We ran DFT (PBEsol) on a neutral Ca antisite on the Pd site (Ca_Pd) (5-fold site) in Ca₂PtPd₃Ga₄ (space group P-4m2) (30-atom cell) and found that its mean outward relaxation of the nearest neighbours around the defect is 0.399 Å and its maximum change in position of a host atom is 0.558 Å. When a neutral Y antisite on the Te site (Y_Te) in Y₆RhTe₂ (space group P31m) (27-atom cell) is calculated with r2SCAN meta-GGA, the mean outward relaxation of the nearest neighbours around the defect is 0.096 Å and the maximum change in position of a host atom is 0.393 Å. When a neutral Ge vacancy (V_Ge) in Y₃ZnGa₃Ge₂ (space group P31m) (27-atom cell) is calculated with r2SCAN meta-GGA, the mean outward relaxation of the nearest neighbours around the defect is -0.056 Å and the maximum change in position of a host atom is 0.115 Å. When a neutral Si vacancy (site 3 of 8) in Si2CGe (space group Pm) (32-atom cell) is calculated with r2SCAN meta-GGA, the mean outward relaxation of the nearest neighbours around the defect is 0.072 Å and the maximum change in position of a host atom is 1.978 Å. We ran r2SCAN meta-GGA on a neutral Nb vacancy (next to 13 Nb and 1 Rh) in Nb8Rh (space group I4/mmm) (27-atom cell) and found that its mean outward relaxation of the nearest neighbours around the defect is -0.034 Å and its maximum change in position of a host atom is 0.104 Å. When a neutral In antisite on the Ga site (In_Ga) (next to 4 N) in In₃Ga₃N₄As₂ (space group Cm) (36-atom cell) is calculated with r2SCAN meta-GGA, the mean outward relaxation of the nearest neighbours around the defect is 0.167 Å and the maximum change in position of a host atom is 0.187 Å. When a neutral As vacancy (V_As) (site 3 of 6) in In₅AlAs₆ (space group Pm) (24-atom cell) is calculated with r2SCAN meta-GGA, the mean outward relaxation of the nearest neighbours around the defect is -0.183 Å and the maximum change in position of a host atom is 0.576 Å. We ran r2SCAN meta-GGA on a neutral Rh vacancy in HfFeRhIn (space group F-43m) (32-atom cell) and found that its mean outward relaxation of the nearest neighbours around the defect is -0.062 Å and its maximum change in position of a host atom is 0.117 Å. We ran r²SCAN+D3(BJ) on a neutral Zn vacancy (V_Zn) in ZnC (space group P-3m1) (36-atom cell) and found that its mean outward relaxation of the nearest neighbours around the defect is -0.058 Å and its maximum change in position of a host atom is 0.122 Å. We ran r2SCAN meta-GGA on a neutral C vacancy (V_C) (next to 6 Zr) in HfZrCTe (space group P-3m1) (32-atom cell) and found that its mean outward relaxation of the nearest neighbours around the defect is 0.076 Å and its maximum change in position of a host atom is 0.077 Å. When a neutral Ge-on-Al antisite in Y3NiAl3Ge2 (space group P31m) (27-atom cell) is calculated with r2SCAN meta-GGA, the mean outward relaxation of the nearest neighbours around the defect is 0.100 Å and the maximum change in position of a host atom is 0.146 Å. When a neutral Ca vacancy (V_Ca) (site 1 of 2) in Ca₄MgSe₅ (space group R-3m) (30-atom cell) is calculated with r2SCAN meta-GGA, the mean outward relaxation of the nearest neighbours around the defect is 0.060 Å and the maximum change in position of a host atom is 0.067 Å. When a neutral Te-on-Y antisite in YTe2 (space group P4/nmm) (24-atom cell) is calculated with r2SCAN meta-GGA (remark: doubtful: the cell's symmetry or starting geometry may have kept it from a lower structure), the mean outward relaxation of the nearest neighbours around the defect is 0.031 Å and the maximum change in position of a host atom is 0.106 Å. When a neutral Ca-on-Zn antisite in Ca2Rh3Zn (space group R-3m) (24-atom cell) is calculated with r2SCAN meta-GGA, the mean outward relaxation of the nearest neighbours around the defect is 0.091 Å and the maximum change in position of a host atom is 0.096 Å. We ran r2SCAN meta-GGA on a neutral Pd vacancy (V_Pd) in CoPdO₃ (space group R-3) (40-atom cell) and found that its mean outward relaxation of the nearest neighbours around the defect is -0.009 Å and its maximum change in position of a host atom is 0.166 Å. When a neutral Ni antisite on the Al site (Ni_Al) in NiCu₂Al₄ (space group I4/mmm) (28-atom cell) is calculated with r2SCAN meta-GGA, the mean outward relaxation of the nearest neighbours around the defect is 0.032 Å and the maximum change in position of a host atom is 0.148 Å. When a neutral In vacancy (V_In) (5-fold site) in SrMg₂In₆ (space group Immm) (36-atom cell) is calculated with r2SCAN meta-GGA (remark: doubtful: a label or description may not fit the structure that was computed), the mean outward relaxation of the nearest neighbours around the defect is -0.595 Å and the maximum change in position of a host atom is 2.418 Å. We ran r2SCAN meta-GGA on a neutral Te antisite on the Co site (Te_Co) in CoGeTe (space group Pbca) (24-atom cell) and found that its mean outward relaxation of the nearest neighbours around the defect is 0.314 Å and its maximum change in position of a host atom is 0.513 Å. When a neutral Cu vacancy (V_Cu) in Ti₅CuAl₄ (space group P4/mmm) (40-atom cell) is calculated with r2SCAN meta-GGA, the mean outward relaxation of the nearest neighbours around the defect is -0.019 Å and the maximum change in position of a host atom is 0.045 Å. We ran r2SCAN meta-GGA on a neutral Mo-on-Ta antisite in TaNb2W4Mo (space group Pmmm) (32-atom cell) and found that its mean outward relaxation of the nearest neighbours around the defect is -0.025 Å and its maximum change in position of a host atom is 0.030 Å. When a neutral Pt vacancy in VPtS4 (space group C2/m) (36-atom cell) is calculated with r²SCAN+D3(BJ), the mean outward relaxation of the nearest neighbours around the defect is -0.076 Å and the maximum change in position of a host atom is 0.576 Å. When a neutral Al vacancy (V_Al) in TaW₆Al (space group P4/mmm) (32-atom cell) is calculated with r2SCAN meta-GGA, the mean outward relaxation of the nearest neighbours around the defect is -0.100 Å and the maximum change in position of a host atom is 0.100 Å. When a neutral P antisite on the Ga site (P_Ga) (site 2 of 5) in InGa₅P₅As (space group Cm) (36-atom cell) is calculated with r2SCAN meta-GGA, the mean outward relaxation of the nearest neighbours around the defect is 0.030 Å and the maximum change in position of a host atom is 0.197 Å. We ran r2SCAN meta-GGA on a neutral Ca vacancy (V_Ca) (8-fold site) in Ca₃YPt₄ (space group I4/mmm) (32-atom cell) and found that its mean outward relaxation of the nearest neighbours around the defect is -0.263 Å and its maximum change in position of a host atom is 0.264 Å.